| Compound | Symmetry | Case | Method | Result |
|---|---|---|---|---|
| osmium monosilicide | Pm-3m | unsupported (111) film with a thickness of 2.97 nm, made, 35 atomic layers, both faces Si-terminated, 300 K, current along [10-1], by projection on atomic spheres | r2SCAN meta-GGA | fraction of the ballistic conductance carried by layer 13 from the top (Si) 1.1 %; fraction of the ballistic conductance carried by layer 14 from the top (Os) 3.5 %; fraction of the ballistic conductance carried by layer 15 from the top (Si) 1.1 %; fraction of the ballistic conductance carried by layer 16 from the top (Os) 3.6 %; fraction of the ballistic conductance carried by layer 17 from the top (Si) 1.1 %; fraction of the ballistic conductance carried by layer 18 from the top (Os) 3.7 % |
| Al3Zr | I4/mmm | free-standing 1.22 nm thick (101) film, D023 structure, 25 atomic layers, both faces Al-terminated and cut 0.49 Å above the next Al layer, 300 K, current along [010], by projection on atomic spheres | r2SCAN meta-GGA | fraction of the ballistic conductance carried by layer 1 from the top (Al) 4.0 %; fraction of the ballistic conductance carried by layer 2 from the top (Al) 2.7 %; fraction of the ballistic conductance carried by layer 3 from the top (Al) 2.0 %; fraction of the ballistic conductance carried by layer 4 from the top (Zr) 12.9 %; fraction of the ballistic conductance carried by layer 5 from the top (Al) 1.6 %; fraction of the ballistic conductance carried by layer 6 from the top (Zr) 11.1 % |